Computed values

Calculations on Al2Si [Fm-3m] with r2SCAN yield a calculated density of 2.49 g/cm3, a decomposition energy (negative if stable) of 253 meV per atom, a cohesive energy Ec of 3.70 eV atom⁻¹ and a Fermi-level density of states of 0.39 per eV per atom.

Calculations on Tb3Ni4Si4 [Immm, orthorhombic] with r2SCAN yield a calculated density of 7.51 g/cm3, a decomposition energy (negative if stable) of -1 meV per atom and a Fermi-level density of states of 0.62 per eV per atom.

Calculations on Bi2FeO6 [P321, trigonal] with r²SCAN+U yield a calculated density of 8.12 g/cm3, a decomposition energy (negative if stable) of 36 meV per atom and a Fermi-level density of states of 0.06 per eV per atom.

With r²SCAN+rVV10, we obtain for Pd4Pt5 [I4/mmm, tetragonal] a calculated density of 17.33 g/cm3, a decomposition energy (negative if stable) of 16 meV per atom, a cohesive energy Ec of 5.40 eV atom⁻¹ and a Fermi-level density of states of 1.70 per eV per atom.